Simulation summary

4H-SiC [P63mc], Sc on Si's site next to vanadium (V, which isn't a vacancy) on Si's site, 4H polytype, charge +1, spin 1/2, on the quasi-cubic site of Si and the quasi-cubic site of Si, about C1 symmetry, nucleus: C with 4 Si at 1.88 to 1.90 Å, 2.81 Å from the atom with the most spin, the higher in isotropic coupling's size of 2 such | DD-PBE0 on HSE06 geometries | isotropic ¹³C hyperfine coupling constant 12.9 MHz | dipolar part of the ¹³C hyperfine interaction, (A∥ − A<sub>iso</sub>)/2 8.64 MHz | Voronoi spin population of the atom 0.077 electrons